First-principles data

4H-SiC, complex of vanadium at the silicon position and hydrogen in an interstitial position, at the h site of Si, total magnetic moment 2 μ_B for q = 0 and 1 μ_B for q = -1, metastable configuration for q = 0 by r2SCAN (remark: a lower electronic state was found; one vibration describes it poorly; from an extrapolated curve; such barriers missed their lab check, and real ones can be far lower) -> electron capture barrier from Marcus theory (initial charge state 0) 0.01 eV
w-AlN, (Ca_Al + V_Al) complex, N↑ − N↓ equivalent to 1 μB at q = +1 and 0 μB at q = 0 by HISS (remark: the same atoms are lower as another defect; such barriers missed their lab check, and real ones can be far lower) -> Marcus activation energy for hole capture by the defect in charge state 0 0.26 eV
monoclinic HfO2 (space group P21/c, monoclinic), (C_O + Sn_Hf) complex, O site with 4 Hf ligands, mean bond length 2.20 Å, net spin moment 2 μB when the charge is 0 and 1 μB when it is -1, metastable geometry at charge 0 by r2SCAN (remark: one charge is never the lowest (negative U); the host also self-traps holes; such barriers missed their lab check, and real ones can be far lower) -> Marcus activation energy for hole capture by the defect in charge state -1 0.24 eV
diamond cubic Si, (Se_Si + Ni_i) complex, N↑ − N↓ equivalent to 0 μB at q = +2 and 1 μB at q = +1 by DD-r2SCAN (remark: such barriers missed their lab check, and real ones can be far lower) -> electron capture barrier from Marcus theory (initial charge state +2) 2.27 eV, classical barrier to hole trapping by the defect in charge state +1, from configuration-coordinate curves 2.30 eV, Marcus activation energy for hole capture by the defect in charge state +1 0.50 eV
tetragonal SrTiO3 (space group I4/mcm, tetragonal), point defect Ni_Ti, N↑ − N↓ equivalent to 0 μB at q = 0 and 1 μB at q = -1 by DD-r2SCAN (remark: one charge is never the lowest (negative U); depends on the cell's size; may include a distortion of the host itself; such barriers missed their lab check, and real ones can be far lower) -> electron capture barrier from Marcus theory (initial charge state 0) 0.46 eV, classical barrier to hole trapping by the defect in charge state -1, from configuration-coordinate curves 0.00 eV, Marcus activation energy for hole capture by the defect in charge state -1 0.01 eV
rutile TiO2 (space group P42/mnm, tetragonal), point defect Zn_Ti, N↑ − N↓ equivalent to 1 μB at q = -1 and 0 μB at q = -2 by DD-r2SCAN (remark: one charge is never the lowest (negative U); depends on the cell's size; from an extrapolated curve; such barriers missed their lab check, and real ones can be far lower) -> electron capture barrier from Marcus theory (initial charge state -1) 0.55 eV
hexagonal GaN, (Cd_Ga + V_Ga) complex, total magnetic moment 2 μB for q = 0 and 3 μB for q = -1, metastable configuration at q = 0 by DD-r2SCAN (remark: the same atoms are lower as another defect; may be a broken-symmetry spin state; the spin is unsure; the carrier's state changes on the way, so the curve is extrapolated; the carrier changes its orbital on the way; such barriers missed their lab check, and real ones can be far lower) -> electron capture barrier from Marcus theory (initial charge state 0) 1.52 eV
zinc-blende AlAs, point defect Cr_Al, N↑ − N↓ equivalent to 2 μB at q = +1 and 3 μB at q = 0 by HISS (remark: may be a broken-symmetry spin state; such barriers missed their lab check, and real ones can be far lower) -> Marcus activation energy for hole capture by the defect in charge state 0 0.03 eV
zinc-blende GaP (space group F-43m, cubic), point defect Cl_P, N↑ − N↓ equivalent to 0 μB at q = +2 and 1 μB at q = +1 by DD-r2SCAN (remark: one charge is never the lowest (negative U); such barriers missed their lab check, and real ones can be far lower) -> electron capture barrier from Marcus theory (initial charge state +2) 1.82 eV
zinc-blende GaAs, point defect Bi_Ga, N↑ − N↓ equivalent to 0 μB at q = +2 and 1 μB at q = +1 by r2SCAN (remark: such barriers missed their lab check, and real ones can be far lower) -> electron capture barrier from Marcus theory (initial charge state +2) 1.31 eV, classical barrier to hole trapping by the defect in charge state +1, from configuration-coordinate curves 0.00 eV, Marcus activation energy for hole capture by the defect in charge state +1 0.00 eV
monoclinic ZrO2 (space group P21/c), Ir on Zr's site, net spin 4 μB at charge +3 and 3 μB at charge +2 by HSE06 (remark: the spin is unsure; the host also self-traps holes; from an extrapolated curve; such barriers missed their lab check, and real ones can be far lower) -> Marcus activation energy for hole capture by the defect in charge state +2 0.15 eV
bixbyite In2O3 (space group Ia-3, cubic), (Zn_In + V_In) complex, 6-fold O-coordinated In site (mean distance 2.18 Å) and 6-fold O-coordinated In site (mean distance 2.19 Å), total magnetic moment 3 μB for q = +1 and 2 μB for q = 0 by DD-r2SCAN (remark: the same atoms are lower as another defect; the spin is unsure; the carrier changes its orbital on the way; the host also self-traps holes; such barriers missed their lab check, and real ones can be far lower) -> Marcus activation energy for hole capture by the defect in charge state 0 0.01 eV